Calculated properties

Formula, Space group, Functional, Remark, Result, measured
MnLaC, P4/nmm, r²SCAN+rVV10, -, volume 17.4 Å^3/atom, -
HfGe2, Cmcm, r2SCAN, -, mass density 10.08 g/cm3; E_hull (compound itself excluded from the hull) -22 meV/atom; crystal binding energy relative to isolated atoms 5.21 eV/atom; DOS at the Fermi level 0.26 per eV per atom, -
CrAlMgO4 spinel, Imma, HSE06, -, calculated energy band gap 5.20 eV, -
α-zinc orthophosphate, C2/c, r2SCAN, -, "κ_L along the highest-κ direction at room temperature (r2SCAN, BTE) 2.56 W/mK", -
bcc vanadium, -, r2SCAN, -, magnetic moment per atom 0.00 μB per atom, -
SrSCl, Immm, r²SCAN+rVV10, -, mass density 3.17 g/cm3; E_hull (compound itself excluded from the hull) 18 meV/atom; crystal binding energy relative to isolated atoms 4.39 eV/atom, -
Nb3B4, Immm, r2SCAN, -, Fermi velocity (RMS average) 6.85 10⁵ m/s; plasma energy along the a direction 6.26 eV; b-axis plasma energy ħω_p 5.47 eV; plasma energy along the c direction 5.27 eV, -
K4Pd(PO4)2, P-1, r²SCAN+rVV10, -, volume 14.5 Å^3/atom, -
Nb2AsO6F, Imma, r2SCAN, -, calculated energy band gap 2.06 eV, -
VSnO4, Cmmm, r²SCAN+U, -, enthalpy of formation -2.19 eV/atom, -
hexagonal Al4SiC4(21-30) surface, -, r2SCAN, -, surface energy γ 1.97 J/m², -
Ti3GeC, Cmcm, "phonons alone in r²SCAN, at 300 K", -, "electronic mean free path ℓ at room temperature from r²SCAN, with any spin–orbit coupling correction included 4.5 nm; phonon contribution to the electrical resistivity at room temperature 29.48 μΩ-cm", -
In4Cu, Im-3m, r²SCAN+rVV10, -, shear modulus G 25 GPa; elastic modulus (E) 66 GPa, -
CdAgK, Imm2, anisotropic Eliashberg theory in r²SCAN, -, anisotropic Migdal–Eliashberg critical temperature T_c calculated with r²SCAN 0.0 K, -
KFeMo2O8, P-3m1, r²SCAN+U, -, magnetic moment per atom 0.00 μB per atom, -
MnPd4Au3, I4/mmm, r2SCAN, -, spectral width of the hyperbolic region 0.00 eV; chroma √(a*² + b*²) 2; lightness L* 81; CIELAB a* -1; b* 2; plasma energy (minimum over polarisation directions) 5.11 eV, -
Ti3AlN2 MAX phase, -, r2SCAN, -, magnetic moment per atom 0.00 μB per atom, -
Nb2LiO5, P21/c, r²SCANh, -, volume 11.6 Å^3/atom, -
copper(I) dicyanamide (CuC2N3), Cmcm, "an independent-particle absorption spectrum (r²SCAN, shifted to HSE06's gap)", -, calculated absorption onset relative to the band gap 0.29 eV; birefringence at 589 nm 0.996; optical constant n at 589 nm 2.11, -
wurtzite magnesium telluride, -, HSEsol, -, static dielectric constant ε_0 7.4, "static permittivity 6.1 (β, wurtzite)"
GaAl3N4, Pm, "r²SCAN with independent particles and HSE06's gap, at 589 nm", -, double refraction at 589 nm (if that is longer than the direct-gap wavelength) 0.037; refractive index at 589 nm (for photon energies below the direct gap) 2.08, -
HgBeS2, I-42d, r2SCAN, -, volume 19.2 Å^3/atom, -
Pt7Mn, P4/mmm, r2SCAN, -, mass density 19.50 g/cm3; E_hull (compound itself excluded from the hull) 17 meV/atom; crystal binding energy relative to isolated atoms 5.61 eV/atom; DOS at the Fermi level 1.24 per eV per atom, -
Ir2Zr3Y, Pmc21, "r²SCAN, for the best-conducting or the mean polarisation", above a zero of ε1 at 1.07 eV that is too damped to count, energy of the first plasmon for the polarisation of highest conductivity or averaged over polarisations 14.33 eV, -
MoNbC, Fdd2, r2SCAN, -, shear modulus G 142 GPa; elastic modulus (E) 364 GPa, -
Ga2CaGeN4, I-42m, Boltzmann equation in r²SCAN, -, "r2SCAN BTE coherent share of κ_lat at room temperature 0.76 %; lattice thermal conductivity anisotropy ratio κ_max/κ_min at room temperature (BTE, r2SCAN) 1.19; lowest principal lattice thermal conductivity at room temperature from the phonon Boltzmann equation with r2SCAN force constants 23.12 W/mK; mean ratio of phonon line width to phonon frequency at room temperature (DFT-BTE, r2SCAN) 0.87 %; directionally averaged lattice contribution to the thermal conductivity at room temperature (DFT, r2SCAN) 26.1 W/mK", -
lutetium nickelate (LuNiO3), P21/c, r²SCAN+U, -, largest atom-resolved magnetic moment 1.49 μB; magnetization 0.23 T; energy gain of the FM state over the most stable alternative spin configuration 24 meV per magnetic atom, "ordered moment 1.4 μB (monoclinic P21/n, for Ni, larger-moment Ni site, charge-ordered)"
Sr2SiO3Cl2, I4/m, r2SCAN, -, enthalpy of formation -3.13 eV/atom, -
HgP, R-3m, r²SCAN+rVV10, -, bulk modulus K 34 GPa, -
ScBi3O6, R-3, r²SCAN+rVV10, -, enthalpy of formation -1.92 eV/atom, -
Nb5Se2, I4/mmm, r2SCAN, -, volume 19.4 Å^3/atom, -
Sm2O3, C2/m, HSE06, 4f levels left out, calculated energy band gap 5.26 eV, "Sm2O3 (B-form, C2/m): optical gap 5.04 eV (film, 298 K, UV absorption edge)"